Computed values

We ran r²SCAN+rVV10 on an isolated slab with 6 metal-atom layers built from bulk ferroelectric Pca21 ZrO₂ in the (001) orientation (polar axis c, each 1 by 2 cell of 53 Å² takes up 2 OH⁻ on the positive face and as many H⁺ on the negative, and has 1 O vacancy plus mid-film doping with 1 Zn for Zr) (remark: not checked against measurements; the doped film is only metastable; includes a rearrangement of a face) and found that its solution energy, taking up wurtzite ZnO and giving off monoclinic ZrO₂ is 0.866 eV per Zn. When a free-standing SnO₂(110) thin film (rutile, P42/mnm, 6 cation layers) (Zn-doped on Sn sites in a 2×1 cell, 1 Zn and 1 O vacancy per 43 Å² cell, bare, dopants in the outermost cation layer) is calculated with r²SCAN+rVV10 (remark: not checked against measurements), the solution energy (taking up wurtzite ZnO and giving off rutile SnO2) is 0.415 eV per Zn and the change in vacuum-level offset upon doping (face nearer the dopants minus far face) is -0.69 eV.